DFT results

Compound & System & Functional & Remark & Result \\
\hline
MoSe$_{2}$ (2H polytype, P63/mmc) containing 6.7×10²⁰ Fe atoms per cm³ on 4.17% of its Mo lattice sites & bulk van der Waals crystal, ordered neutral dopants, lattice fixed at undoped-host r2SCAN+rVV10 values, mm2 (C2v) site, without spin-orbit coupling & r²SCAN on r²SCAN+rVV10 geometries & not checked against measurements; another form is close in energy, and other methods may prefer it & doping-induced shift of the lowest majority-spin CBM sublevel -0.022 eV; spectral weight of the lowest-energy component of the split conduction band edge E$_{c}$ for majority-spin electrons 40 %; shift of the second-lowest majority-spin component of the split CBM relative to the undoped CBM 0.029 eV; spectral weight of the second-lowest CBM-derived level (majority spin) 15 %; majority-spin shift of the third-lowest conduction-band-edge sublevel upon doping 0.095 eV; spectral weight of level 3 (third-lowest in energy) of the split conduction band edge, majority spin 19 % \\
a-InGaZnO (In:Ga:Zn = 1:3:6) & Zn atom (bonded to 4 O; to 5 O without the defect; 2.52 Å from the defect) at an O vacancy (charge +2; the missing O was bonded to 2 Ga and 1 Zn; nearest metals Ga at 2.0 Å, Zn at 2.5 Å, Zn at 3.1 Å, Ga at 3.2 Å and Zn at 3.4 Å) & LAK on r²SCAN geometries & such values missed their lab check; a learned potential made the glass; includes a lasting rearrangement of the glass; the sign means little, as η is near 1 & ⁶⁷Zn quadrupolar coupling constant C_Q -18.2 MHz \\
an intermediate of the gas-phase ligand exchange Mo(CH2CHCH2)Cp(CO)2 + Al(CH3)3 → Mo(CH3)Cp(CO)2 + Al(CH2CHCH2)(CH3)2 & singlet, with both the old and the new bonds & PBE0-D3(BJ)//ωB97X-D3(BJ) & not checked against measurements & relative enthalpy at 298 K (vs. separated reactants) 65.1 kJ mol⁻¹ \\
a-InGaZnO (In:Ga:Zn = 1:1:2) & Ga atom (bonded to 4 O; 3.98 Å from the defect) at interstitial H (charge +1; as a hydroxyl; nearest metals Zn at 2.4 Å, Zn at 2.6 Å, Zn at 2.8 Å, Ga at 2.9 Å and In at 3.0 Å) & HSE06 on r²SCAN geometries & such values missed their lab check; a learned potential made the glass; includes a lasting rearrangement of the glass & ⁷¹Ga quadrupolar coupling constant C_Q 11.8 MHz \\